Within PBEsol, Ga at the Σ19 (116)[1-10] symmetric tilt grain boundary in bcc Mo (one solute atom per 0.61 nm²) (remark: only its sign in r2SCAN was checked against measurements) is found to have a Rice-Wang ΔW_sep per solute, most favorable free-surface site on either side of the fracture (< 0 embrittling) of -0.79 eV.